Calculated properties

An O atom (bonded to 1 In and 2 Zn; 2.98 Å from the defect) at interstitial H (charge +1; as a hydroxyl; nearest metals Ga at 2.4 Å, In at 2.6 Å, Zn at 2.7 Å, Zn at 2.7 Å and Ga at 2.9 Å) in amorphous InGaZnO4 generated with a cooling rate of 3 K/ps was studied in LAK on r2SCAN geometries (remark: such values missed their lab check; a learned potential made the glass; the sign means little, as η is near 1), where its ¹⁷O quadrupolar coupling constant C_Q equals -4.64 MHz.